chromium gallium carbide MAX phase, point defect Cu(Cr), site fraction 1/16 by PBEsol (remark: doubtful) → lattice parameter a 2.840 Å, lattice constant c 12.40 Å, mean dopant-site bond length (CN = 3) 2.056 Å, ΔV/V (per-atom volumes) 0.744 %
MgRh2PtB in P4/mmm by r²SCAN → lattice parameter a 4.093 Å, lattice constant c 4.108 Å
tetragonal potassium azide by HSE06 → lattice parameter a 6.156 Å, lattice constant c 7.175 Å, density ρ 1.982 g/cm3, average nearest-neighbor distance 1.629 Å, average bond length from K to its 8 closest atoms 2.993 Å [expt.: a = 6.09, c = 7.056 Å (tetragonal, 298 K), density 2.04 g/cm³ (body-centred tetragonal)]
MgNiN in P42/mmc by PBEsol → lattice parameter a 3.460 Å, lattice constant c 5.915 Å
InGaAl4Sb6 in P1 by r²SCAN → lattice parameter a 4.408 Å, lattice parameter b 7.641 Å, lattice constant c 11.64 Å
MgPt4PdSb in P4/mmm by r²SCAN → lattice parameter a 3.960 Å, lattice constant c 7.541 Å
K2HgGeI6 in R3, point defect Bi(Hg), site fraction 1/4 by r²SCAN → lattice parameter a 8.337 Å, lattice constant c 22.49 Å, mean dopant-site bond length (CN = 3) 3.159 Å, ΔV/V (per-atom volumes) -2.327 %
Sc2HfN3 in P-3m1, C substituting for N (next to 3 Hf and 3 Sc), 1 in 12 by r²SCAN → lattice parameter a 3.195 Å, lattice constant c 7.831 Å, mean dopant-site bond length (CN = 6) 2.261 Å, ΔV/V (per-atom volumes) 0.904 %
SrFeO2Cl in C2/m by r²SCAN (remark: not the ground state) → lattice parameter a 10.08 Å, lattice parameter b 3.936 Å, lattice constant c 9.358 Å
palladium triphosphide in Im-3 by r²SCAN → lattice parameter a 8.180 Å [expt.: a = 7.705 Å (skutterudite, X-ray powder diffraction)]
CoCrP2 in P21/m by r²SCAN → lattice parameter a 5.169 Å, lattice parameter b 3.106 Å, lattice constant c 5.796 Å, density ρ 6.171 g/cm3, average nearest-neighbor distance 2.245 Å, conventional unit cell angle β 90.40 deg
Ba4Zn2In in R-3m by r²SCAN → lattice parameter a 5.854 Å, lattice constant c 28.56 Å, density ρ 4.672 g/cm3, average nearest-neighbor distance 3.537 Å, smallest interatomic separation 3.528 Å
AgAl in Fmm2, point defect Cu(Ag) (site 2 of 4), site fraction 1/12 by r²SCAN → lattice parameter a 5.609 Å, lattice parameter b 5.620 Å, lattice constant c 24.68 Å, mean dopant-site bond length (CN = 12) 2.804 Å, ΔV/V (per-atom volumes) -1.570 %
Sr3Ti2O6 in I4/mmm, N substituting for O (next to 1 Ti), 16.7% N by r²SCAN → lattice parameter a 3.913 Å, lattice constant c 20.28 Å, average distance from the dopant atom to the nearest neighboring atom 1.799 Å, ΔV/V (per-atom volumes) 1.277 %
ferrite (elemental iron), point defect Ag(Fe), site fraction 1/32 by r²SCAN → lattice parameter a 2.878 Å, mean dopant-site bond length (CN = 8) 2.577 Å, ΔV/V (per-atom volumes) 1.412 %
BaAgBiTe3 in P21/m by HSE06 → lattice parameter a 9.365 Å, lattice parameter b 4.565 Å, lattice constant c 10.05 Å, density ρ 6.657 g/cm3, average nearest-neighbor distance 3.058 Å, conventional unit cell angle β 103.7 deg